Calculated properties

## amorphous InGaZnO4 cooled from the melt at 270 K/ps, metal atom (of those within 4 Å) whose 1s level changes most at interstitial H (charge +1)
r²SCAN results
remark: such values missed their lab check; a learned potential made the glass; some sites include a lasting rearrangement of the glass
size of the quadrupole coupling C_Q of ⁷¹Ga (mean over 14 sites where that is Ga): 16.6 MHz
size of the quadrupole coupling C_Q of ⁷¹Ga (lowest of 14 sites where that is Ga): 6.5 MHz
size of the quadrupole coupling C_Q of ⁷¹Ga (highest of 14 sites where that is Ga): 28.1 MHz
scatter (1σ) of the size of the quadrupole coupling C_Q of ⁷¹Ga (over 14 sites where that is Ga): 6.7 MHz
size of the quadrupole coupling C_Q of ⁷¹Ga (mean over the 10 sites where it's bonded to 4 O): 16.5 MHz
size of the quadrupole coupling C_Q of ⁷¹Ga (mean over the 4 sites where it's bonded to 5 O): 16.7 MHz